crystal, space group, method, formation energy [eV/atom]
NiHfBr6, P-31c, r2SCAN+U+rVV10, -1.23